Simulation summary

According to transition-state theory on HSE06-D3(BJ)//r²SCAN+rVV10 with a ωB97M-V cluster correction, the reaction O-H* + SiMe3(NHSiMe3) → O-SiMe2(NHSiMe3)* + CH4 (first ligand exchange) on α-cristobalite SiO₂(101) with a single-silanol surface concentration of 4.9 × 10¹⁴ cm⁻² (calculated in a cell of 1.63 square nanometers) (remark: r2SCAN+rVV10 missed its lab check on barriers) has a log10 of the rate constant of crossing the barrier in s⁻¹ (from the adsorbed state, 100 °C) of -13.5, a log10 of the rate constant of crossing the barrier in s⁻¹ (from the adsorbed state, 200 °C) of -8.1, a log10 of the rate constant of crossing the barrier in s⁻¹ (from the adsorbed state, 300 °C) of -4.6 and a log10 of the rate constant of crossing the barrier in s⁻¹ (from the adsorbed state, 400 °C) of -2.2. At the transition-state theory on RPBE//r²SCAN+rVV10 level, the etch step (*Si)Ge(OH)3 + HF(g) + H2O(g) → *SiH + GeF(OH)3(g) + H2O(g) (HF breaking the last Ge-Si back bond, with H2O as the proton's relay) on Si(111) with a full layer of H, one on each top Si atom (simulation cell with a 1.15 nm² cross-section parallel to the surface) (remark: r2SCAN+rVV10 missed its lab check on barriers) shows a log10 of the rate constant of crossing the barrier in s⁻¹ (from the adsorbed state, 25 °C) of -31.7, a log10 of the rate constant of crossing the barrier in s⁻¹ (from the adsorbed state, 250 °C) of -13.1 and a log10 of the rate constant of crossing the barrier in s⁻¹ (from the adsorbed state, 600 °C) of -3.2. At the transition-state theory on RPBE//r²SCAN+rVV10 level, the reaction H* + H* → H2(g) (recombinative desorption) at neighbouring atoms of two dimers in one row (Ge-H and Ge-H) on H-covered Si(001)-2×1, with its top layer of Ge (2.36 nm² cell) (remark: r2SCAN+rVV10 missed its lab check on barriers) shows a log10 of the rate constant of crossing the barrier in s⁻¹ (400 °C) of 3.9, a log10 of the rate constant of crossing the barrier in s⁻¹ (600 °C) of 6.3, a log10 of the rate constant of crossing the barrier in s⁻¹ (800 °C) of 7.9 and a log10 of the rate constant of crossing the barrier in s⁻¹ (1000 °C) of 8.9. According to transition-state theory on HSE06-D3(BJ)//r²SCAN+rVV10 with a ωB97M-V cluster correction, the etch step (*N)2(*NH)ZrF + HF(g) + H2O(g) → (*N)2ZrF2···*NH2 + H2O(g) (HF adding across the Zr-N back bond (to *NH), with H2O as the proton's relay; Zr in place of the reacting Si atom; the site also has a dative bond to *NH) on β-Si₃N₄(0001) with a mixed termination of 6.0 NH₂ nm⁻² and 6.0 NH nm⁻² (computational cell spanning 1.50 nm² in the surface plane) (remark: r2SCAN+rVV10 missed its lab check on barriers) has a log10 of the rate constant of crossing the barrier in s⁻¹ (from the adsorbed state, 25 °C) of 5.1, a log10 of the rate constant of crossing the barrier in s⁻¹ (from the adsorbed state, 250 °C) of 8.4 and a log10 of the rate constant of crossing the barrier in s⁻¹ (from the adsorbed state, 600 °C) of 10.2. At the transition-state theory on HSE06-D3(BJ)//r²SCAN+rVV10 level, the reaction SiH2(g) + H* → SiH3* (insertion in a surface bond) at a surface Si atom at a step's edge on H-terminated 4H-SiC(0001̄) with bilayer steps (cell cross-section 2.62 nm² parallel to the surface) (remark: not checked against measurements) shows a log10 of the rate constant of crossing the barrier in s⁻¹ (from the adsorbed state, 1100 °C) of 11.8, a log10 of the rate constant of crossing the barrier in s⁻¹ (from the adsorbed state, 1350 °C) of 11.9 and a log10 of the rate constant of crossing the barrier in s⁻¹ (from the adsorbed state, 1600 °C) of 12.0. According to transition-state theory on ωB97M-V//r²SCAN+rVV10, the reaction O-SiMe2(NMe2)* + H2O → O-SiMe2(OH)* + HNMe2 (co-reactant's ligand exchange; following O-H* + SiMe2(NMe2)2 → O-SiMe2(NMe2)* + HNMe2; the grafted Si is bonded to one O of the surface) on hydroxylated α-Al₂O₃(0001) surface (15.3 bridging OH nm⁻²) (cell cross-section 1.37 nm² parallel to the surface) (remark: r2SCAN+rVV10 missed its lab check on barriers) has a log10 of the rate constant of crossing the barrier in s⁻¹ (from the adsorbed state, 300 °C) of -2.9 and a log10 of the rate constant of crossing the barrier in s⁻¹ (from the adsorbed state, 400 °C) of -0.8. At the transition-state theory on HSE06-D3(BJ)//r²SCAN+rVV10 level, the etch step (*Ge)2(*GeH)GeH + HF(g) + NH3(g) → (*Ge)2(*GeH)GeF + H2(g) + NH3(g) (HF replacing H, with NH3 as the proton's relay) on H-terminated Ge(100)-(2×1) (one H per dimer atom) (computational cell spanning 1.28 nm² in the surface plane) (remark: r2SCAN+rVV10 missed its lab check on barriers) shows a log10 of the rate constant of crossing the barrier in s⁻¹ (from the adsorbed state, 25 °C) of -8.6, a log10 of the rate constant of crossing the barrier in s⁻¹ (from the adsorbed state, 250 °C) of 0.6 and a log10 of the rate constant of crossing the barrier in s⁻¹ (from the adsorbed state, 600 °C) of 5.5.